Calculated properties

NaLiSe2 (P-6m2)
functional: PBEsol
remark: doubtful: the gap is so narrow that the bands may be inverted
average electron effective mass: 0.19 mₑ

Al4GeO8 (C2/m)
functional: PBEsol
average electron effective mass: 0.41 mₑ

ZnBaAsF (P4/nmm), on the lattice of BaZnPF
functional: PBE+D3
average electron effective mass: 0.21 mₑ

ordered Rb0.5Na1.5O (P-3m1), on the lattice of RbAg3O2
functional: PBE+D3
remark: doubtful: the gap is so narrow that the bands may be inverted
average electron effective mass: 0.22 mₑ

W2Se3S, sheet
functional: PBEsol
average electron effective mass: 0.36 mₑ

Ti3Sr2BaO9 (P4/mmm), +1.5% uniaxial strain along [110]
functional: LDA
average electron effective mass: 0.53 mₑ

ordered Ba0.25Sr0.75F2 (R-3m), -0.5% biaxial strain in the (0001) plane
functional: WC
average electron effective mass: 0.49 mₑ

Li3Ag2Cl4Br (R3m)
functional: PBEsol
average electron effective mass: 0.50 mₑ

CuAu-ordered Ga0.5Al0.5As, -1% biaxial strain in the (001) plane
functional: LDA
average electron effective mass: 0.15 mₑ

GaIn3Se3S (P3m1)
functional: r2SCAN+rVV10
average electron effective mass: 0.13 mₑ

Ti2SnGeO8 (Cmm2), on the lattice of Si2SnGeO8
functional: PBEsol
average electron effective mass: 1.13 mₑ

Mo3WSeTe7 (P3m1)
functional: rev-vdW-DF2
average electron effective mass: 0.47 mₑ

NbTaLi2O6 (Fm-3m)
functional: PBE
remark: doubtful
average electron effective mass: 0.41 mₑ

Au3RbSe2 (P-3m1)
functional: revPBE
average electron effective mass: 0.33 mₑ

ordered Hf0.5Zr0.5O2 (Pc), at 4 GPa
functional: PBEsol
average electron effective mass: 1.34 mₑ

La4O3S3 (P2/m), at 1.5 GPa
functional: PBEsol+D3(BJ)
average electron effective mass: 0.77 mₑ

SbFeO3 (R3m), +1.5% uniaxial strain along [0001]
functional: r2SCAN+rVV10
average electron effective mass: 2.85 mₑ

AlGa2In3P6 (Cm), +2.25% biaxial strain in the (001) plane, other dimensions held
functional: LDA
average electron effective mass: 0.08 mₑ

Al2Ga3BN6 (P3m1)
functional: PBE
average electron effective mass: 0.26 mₑ

selenium (P3_121), +0.75% biaxial strain in the (0001) plane
functional: PBE+D3(BJ)
average electron effective mass: 0.10 mₑ

Mo2Se3Te (P3m1), +1% biaxial strain in the (0001) plane
functional: r2SCAN
remark: doubtful
average electron effective mass: 0.74 mₑ

seifertite (silica) (Pbcn)
functional: PBE+D3
average electron effective mass: 0.38 mₑ
observed: SiO2 (amorphous): electron mass 0.5 m_e (film, tunnelling effective mass, thermally grown thin oxide, Fowler-Nordheim tunnelling)

marcasite-type ruthenium diphosphide, +3% uniaxial strain along [100], other dimensions held
functional: TPSS
average electron effective mass: 0.64 mₑ

HfTi3O8 (Cm), -1.5% biaxial strain in the (100) plane
functional: GFN1-xTB (tight binding)
remark: doubtful
average electron effective mass: 2.73 mₑ

Pb8S3Se5 (Pm), +1.6% biaxial strain in the (001) plane, other dimensions held
functional: mBJ
remark: doubtful
average electron effective mass: 0.20 mₑ

GeSiN2O (Cm), +3% uniaxial strain along [010]
functional: PBE
average electron effective mass: 0.45 mₑ

KS (P-62m)
functional: PBEsol+D3
average electron effective mass: 0.51 mₑ

Al6P3As2Sb (C2), +2.4% shear strain between [010] and [001]
functional: PBE
average electron effective mass: 0.28 mₑ

ilmenite CdSnO3 (R-3), on the lattice of CaSnO3
functional: optB88-vdW
average electron effective mass: 0.17 mₑ

InAlGa2O6 (R3), at 6 GPa
functional: PBEsol
average electron effective mass: 0.27 mₑ

ordered W0.25Mo0.75S2 (Imm2), +1.5% uniaxial strain along [100], other dimensions held
functional: PBE+D3(BJ)
remark: doubtful
average electron effective mass: 0.62 mₑ

Zr2SrPbO6 (P4mm)
functional: PBE
average electron effective mass: 0.52 mₑ